Computed values

Q: What does DFT (r2SCAN) give for Sc3Mg3IrGe2 (P-62m, hexagonal)?
A: The field gradient Vzz (Ir) is 14.3 ×10²¹ V/m², the field gradient's asymmetry (Ir) is 0.00, the quadrupole coupling size (Ir) is 282 MHz and the highest NQR line (Ir) is 141 MHz.

Q: What does DFT (r2SCAN) give for the neutral Au vacancy in CuAu3 (Pm-3m, cubic) (Au-rich limit)?
A: The unrelaxed formation energy is 0.88 eV.

Task: estimate the HSE06 + SOC result for hole transport in Sr2Zn2Sb2O (P63/mmc, hexagonal).
Answer: highest power factor over relaxation time (300 K) 2.5 ×10¹⁰ W/(m K² s), highest power factor over relaxation time (600 K) 6.9 ×10¹⁰ W/(m K² s) and highest power factor over relaxation time (900 K) 14 ×10¹⁰ W/(m K² s)

Task: estimate the DFT (r2SCAN) result for recoil-free γ-ray resonance absorption by gold-197 in Hf2Pt9Au (P4/mmm, tetragonal).
Answer: quadrupole splitting (Au) 0.42 mm/s

Task: estimate the DFT (r2SCAN) result for GeV4S8 (I-4m2, tetragonal).
Answer: hole mass (in the ab plane) 4.6 m_e and hole mass (along c) 3.4 m_e

Task: estimate the DFT (r2SCAN) result for the 193Ir Mössbauer spectrum of Na2IrAgH6 (P-3m1).
Answer: quadrupole splitting (Ir) 1.87 mm/s, field gradient Vzz (Ir) 12.1 ×10²¹ V/m² and field gradient's asymmetry (Ir) 0.00

Q: What does DFT (r2SCAN) give for Zn4P6N12Se (I-43m, cubic) (temp. 300 K)?
A: The frequency below which heat is carried (50%) is 59 cm-1 and the frequency below which heat is carried (90%) is 158 cm-1.

Q: What does DFT (r2SCAN) give for La9YSn2 (P4/mmm)?
A: The field gradient Vzz (Y) is -1.88 ×10²¹ V/m² and the field gradient's asymmetry (Y) is 0.00.

Q: What does DFT (r2SCAN) give for CaIrZnGa (C2/m)?
A: The field gradient Vzz (Ir) is -13.9 ×10²¹ V/m² and the field gradient's asymmetry (Ir) is 0.43.

Task: estimate the DFT (r2SCAN) result for recoil-free γ-ray resonance absorption by gold-197 in HfPdAu (I4mm, tetragonal).
Answer: quadrupole splitting (Au) -1.97 mm/s, field gradient Vzz (Au) -18.6 ×10²¹ V/m² and field gradient's asymmetry (Au) 0.00

Task: estimate the DFT (r2SCAN) result for Sc3Hf/a-SiO2 (remark: a learned potential made the glass; the effective work function missed its lab check).
Answer: unrelaxed work of separation 3.469 J/m²

Q: What does DFT (r2SCAN) give for CaCu2O4 (I41/a)?
A: The hole polaron mass is 9.0 m_e.